Sr2LaTaO6 in Pmm2 by HSE06 => theoretical band gap 3.82 eV